Computed values

Crystal  Space group  Case  Theory  Remark  Result  observed
Bi2SSb2Te5  -  neutral missing Te atom (VTe) (site 3 of 5) in a sheet, 20-atom cell, μ_i = μ_i(pure element)  DFT (PBEsol)  -  formation energy 1.11 eV  -
GdS2Tl  R-3m  P incorporated on the S sublattice (PS), x_P = 25%  AM05+U  doubtful  net μ_spin per cell 14.02 μB; maximum spin magnetic moment on a single atom 6.894 μB  -
AgCuInSc  F-43m  (110) facet, 6.9 Å thick film  AM05  -  work function Φ 3.85 eV  -
PtB  P-3m1  (10-10) surface, 15.9 Å film  r2SCAN+SOC  -  work function Φ 5.50 eV  -
CsLaTe2  R3m  -  DFT (PBEsol)  -  compression modulus 26 GPa  -
Mg3Pr  Fm-3m  (110) surface, 5.2 Å film  PBEsol+SOC  doubtful  surface energy 0.86 J/m²  -
AlCaCu  I4/mmm  -  DFT (PBEsol)  -  lowest Γ-point phonon frequency excluding acoustic modes (imaginary reported as negative) 72.88 cm⁻¹  -
CaIn5Pd  P4/mmm  Mg incorporated on the In sublattice (MgIn) (11-fold site), substitution level 1/20  PET-OMat-S (machine-learned potential)  -  ΔE_sub -0.18 eV  -
BeZnSe2  Pmc21  neutral Zn-on-Be antisite, 32-atom cell, from the pure elements  r2SCAN+rVV10  doubtful: it includes the strain energy of another functional's geometry  formation energy 0.21 eV  -
Ge2Hf3  P4/mbm  Ni incorporated on the Hf sublattice (NiHf) (4-fold site), substitution level 1/18  optB88-vdW  -  electronic density of states near the Fermi level (within about 0.4 eV) 0.661 states/eV per atom  -
PbTe2  Pa-3  (001) facet, 3.8 Å thick film  WC  doubtful: it includes the strain energy of another functional's geometry  surface energy 0.34 J/m²  -
chalcopyrite AgInSe2  -  -  B1WC  -  computed largest gap near E_F 0.969 eV; computed occupied-unoccupied gap 0.969 eV  band gap 1.24 eV (chalcopyrite)
Al2As4In3Sb  C2  Zn incorporated on the Al sublattice (ZnAl) (next to 4 As), substitution level 1/6  DFT-LDA  doubtful: it includes the strain energy of another functional's geometry  ΔE_sub 1.01 eV  -
fluorite-type AuIn2  -  Ru incorporated on the In sublattice (RuIn), x_Ru = 25%  r2SCAN+rVV10  -  electronic density of states near the Fermi level (within about 0.4 eV) 0.660 states/eV per atom  -
Ge3STe2  P1  neutral missing Te atom (VTe) (site 2 of 4), 48-atom cell, μ_i = μ_i(pure element)  HSE06 hybrid DFT  doubtful: it includes the strain energy of another functional's geometry  formation energy 1.08 eV  -
Ni2GaSi  P4/mmm  -  SOGGA  -  electronic density of states near the Fermi level (within about 0.4 eV) 0.266 states/eV per atom  -
Ga6Al2N3As5  P1  P substituting for N (site 2 of 3), 1 in 6  HSE06 hybrid DFT  doubtful: it includes the strain energy of another functional's geometry  ΔE_sub -0.14 eV  -
Co4MoPt2Ta  Amm2  -  BEEF-vdW  -  electronic density of states near the Fermi level (within about 0.4 eV) 0.810 states/eV per atom; electron spin polarization in an energy window around E_F -15.27 %; maximum spin magnetic moment on a single atom 0.789 μB  -
Pd7Pt3  P-1  Ag incorporated on the Pd sublattice (AgPd) (site 1 of 4), substitution level 1/21  r2SCAN meta-GGA  -  unit cell dimension a 3.922 Å; unit-cell parameter b 5.536 Å; unit-cell parameter c 7.339 Å; mean dopant–neighbour distance over the 12 closest atoms 2.785 Å; relative variation of the volume per atom 0.454 %  -
InTi3  Pm-3n  -  r2SCAN+SOC  -  electronic density of states near the Fermi level (within about 0.4 eV) 1.343 states/eV per atom  -
Cd2Hg2SSe3  Pm  Te incorporated on the S sublattice (TeS), substitution level 1/4  OFR2  -  computed occupied-unoccupied gap 0.000 eV  -
Al2As3B2In4Sb5  Imm2  -  r2SCAN+rVV10  doubtful: it includes the strain energy of another functional's geometry  E_f 0.07 eV atom⁻¹  -
BaO3Zr  I4/mcm  Li incorporated on the Zr sublattice (LiZr), substitution level 1/6  r2SCAN meta-GGA  -  net μ_spin per cell 3.001 μB; maximum spin magnetic moment on a single atom 0.372 μB  -
Mn5Si3-type Zr5Si3  P63/mcm  Pd substituting for Zr (8-fold site), 1 in 20  DFT (PBEsol)  -  electronic density of states near the Fermi level (within about 0.4 eV) 0.584 states/eV per atom  -